Simulation summary

CaS2 (space group Immm) was studied in PBE0-1/3, where its calculated band gap equals 2.58 eV.